Calculated properties

Calculations on Cs3BO3 [P63/m] with DFT (PBEsol) yield a hole conductivity effective mass (directional harmonic mean) of 4.909 m_0, a Voigt–Reuss–Hill shear modulus of 4.47 GPa, a Hill-averaged Young's modulus of 11.71 GPa, an elastic stiffness constant C11 of 16.69 GPa and an elastic stiffness constant C12 of 9.05 GPa.

Calculations on SrCaZr2O6 [Imm2] with r2SCAN meta-GGA (remark: doubtful) yield a hole conductivity effective mass (directional harmonic mean) of 2.200 m_0.

With M11-L, we obtain for BaSr3S4 [P4/mmm] a hole conductivity effective mass (directional harmonic mean) of 0.679 m_0.

Calculations on RbAgZnS2 [C2/c] with r2SCAN meta-GGA yield a hole conductivity effective mass (directional harmonic mean) of 0.441 m_0.